DFT-PBEsol predicts that orthorhombic ordered TiSi₀.₅Ge₀.₅ (Cmmm) has a volume of 14.8 Å³ per atom. r2SCAN+rVV10 predicts that Zr2WS6 (C2/m) has a density of 4.918 g/cm³, a lattice constant a of 13.33 Å, a lattice constant b of 3.496 Å, a lattice constant c of 8.450 Å and a β of the conventional cell of 106.7 °. DFT-r2SCAN predicts that orthorhombic ordered Zn₀.₅Cd₀.₅Te (Pmc2₁) has a volume of 31.8 Å³ per atom. AM05 gives L10 PtV a calculated band gap of 0.00 eV. DFT-PBEsol gives tetragonal ordered In₀.₂Ga₀.₈Sb (I4̄m2) a shear modulus (Hill average) of 27.83 GPa, a Young's modulus (Hill average) of 70.27 GPa, an elastic constant C11 of 90.47 GPa, an elastic constant C12 of 20.97 GPa, an elastic constant C13 of 36.29 GPa and an elastic constant C33 of 76.20 GPa. PET-OMat-S (machine-learned potential) predicts that rhombohedral ordered BiTe₀.₅S₀.₅ (R3m) has a volume of 29.1 Å³ per atom. DFT-PBEsol predicts that tetragonal CaLaZn (I4mm) has a volume of 28.9 Å³ per atom. PET-OMat-S (machine-learned potential) predicts that hexagonal GeNi₃ (P6₃/mmc) (ε = +2.4% along [11̄00], all other strain components zero) (remark: without LO-TO splitting) has a top optical phonon of 282 cm⁻¹. r2SCAN0 predicts that monoclinic As₂GaIn₃PSb (Cm) has a volume of 27.2 Å³ per atom. r2SCAN+D3(BJ) predicts that HfSSe (P3m1) has a volume of 23.8 Å³ per atom. evGW0@PBEsol gives Mg2CdO3 (P-3m1) (at 2 GPa) a calculated smallest direct gap of 4.115 eV. DFT-r2SCAN gives rhombohedral Ge₃N₈SiSn₂ (R3m) (uniaxially strained by -1.5% along [0001]) a volume of 10.6 Å³ per atom. PET-MAD-S 1.6 (machine-learned potential) gives monoclinic copper germanium sulphide (Cc) (uniaxially strained by +1.6% along [001]) a volume of 18.4 Å³ per atom. HSEsol gives tetragonal CuScY (I4mm) (remark: without LO-TO splitting) a top optical phonon of 208 cm⁻¹. PET-MAD-S 1.6 (machine-learned potential) predicts that monoclinic SiTiZn₂ (C2/m) has a volume of 14.1 Å³ per atom. MACE-MPA-0+D3(BJ) (machine-learned potential) predicts that hexagonal BrHIY (P6₃mc) has a lowest optical phonon at the zone centre (negative if imaginary) of 16.01 cm⁻¹.